According to harmonic transition-state theory on optB88-vdW//rev-vdW-DF2, the reaction Ir(C2H4)2(Cp)* → Ir(C2H4)(Cp)* + C2H4* on Ir(211) precovered with 1.6 (Cp) per nm² (slab cell with a surface area of 1.82 nm²) (remark: the same calculation in rev-vdW-DF2 missed its lab check on clean surfaces' barriers; may be too fast, as any rise to the separated fragments isn't counted) has a log10 of the unblocked reaction probability per gas-surface encounter at 300 °C (no blocking by the layer) of 0.0.